When a rhodium atom occupying a beryllium lattice site in B3 BeTe (1/27 substitution) is calculated with r²SCAN, the lattice constant a is 5.676 Å, the mean distance from the doped site to its 4 nearest neighbours is 2.599 Å and the change in volume per atom is 0.933 %.
We ran SevenNet-0 (machine-learned potential) on Ca3Ni8In (space group R3m) and found that its shear modulus (Hill average) is 36.79 GPa, its Young's modulus (Hill average) is 99.35 GPa, its elastic constant C11 is 163.1 GPa, its elastic constant C12 is 88.96 GPa, its elastic constant C13 is 79.23 GPa and its elastic constant C33 is 174.3 GPa.